First-principles data

crystal & case & functional & remark & Voronoi spin population of the atom [electrons] & p-orbital spin population in the atom's PAW sphere [electrons] & d-orbital spin population in the atom's PAW sphere [electrons] \\
\hline
monoclinic HfO2 & S(O)–Zr(Hf), charge +1, spin 1/2, on the O site with 3 Hf at a mean 2.08 Å, about C1 symmetry, nucleus: Hf with 6 O at 2.05 to 2.25 Å and 1 S at 2.43 Å, 2.43 Å from the atom with the most spin & HSE06 hybrid DFT & this charge is never the stable one & 0.012 & 0.001 & 0.007 \\